According to a collision-limit estimate on r²SCAN-D4//PBE0-D3(BJ), the gas-phase reaction PbEt2 → PbEt + Et (remark: not checked against measurements) has a log10(k∞,max/s⁻¹) at 200 °C of 3.8, a log10(k∞,max/s⁻¹) at 300 °C of 6.6 and a log10(k∞,max/s⁻¹) at 400 °C of 8.5.

According to DFT-PBEsol, NiAl (CsCl prototype) with Al replaced by Mn at the Σ5 [001](310) STGB (3.86 solute atoms per nm²) has a Mn solute magnetic moment of 3.63 μB.